r2SCAN meta-GGA gives Ga3Sn5 [Cmmm] a ΔH_f of 0.2 eV atom⁻¹.
r2SCAN meta-GGA predicts that Y8RhPd2 [C2/m] has a ΔH_f of -0.5 eV atom⁻¹.
r2SCAN+U predicts that NaTlUBr6 [P-31c] has a ΔH_f of -1.5 eV atom⁻¹.
r2SCAN+rVV10 predicts that GdScCl₆ [C2] has a ΔH_f of -2.6 eV atom⁻¹.